{"compound": "monoclinic WMoBi₄O₁₂", "space_group": "#5", "method": "hybrid DFT (HSE06)", "remark": "doubtful: it includes the strain energy of another functional's geometry", "Bi₂WO₆–Bi₂MoO₆ mixing energy (Aea2 endmembers as reference) [meV/atom]": 2.081}